First-principles data

tetragonal Ga₅NiMg in P4/mmm; SevenNet-0 (machine-learned potential); wavenumber of the lowest-lying optical phonon at the Brillouin zone centre (negative if imaginary): 35.07 cm⁻¹
orthorhombic Au₂Se in Cmcm; PBEsol; theoretical E_gap: 0.0 eV
wurtzite BP, strained +4.5% in shear between [1-100] and [11-20]; mBEEF; CBM effective mass: 0.32 m0; vs measured: unstrained BP (zincblende, F-43m): electron mass = 0.67 m_e (300 K)
tetragonal Mg₂PdY₃ in P4/mmm; r2SCAN; D(E) averaged from about 0.2 eV below to about 0.2 eV above EF: 0.828 states/eV per atom
cubic IrRbCs₂O₆ in Fm-3m; LDA; bulk modulus B0: 56 GPa
tetragonal Cu₂NiCoLa₂Si₄ in P4mm, (110)-plane biaxial strain: +3%; rMS-RPBEl (remark: doubtful); D(E) averaged from about 0.2 eV below to about 0.2 eV above EF: 0.532 states/eV per atom
monoclinic ordered InSe₀.₅S₀.₅ in Cm; SCAN (remark: doubtful: it includes the strain energy of another functional's geometry); ΔEf: -0.6 eV per atom
tetragonal Ir₅Ru₄ in I4/mmm; GAM; atomic volume: 14 Å³ per atom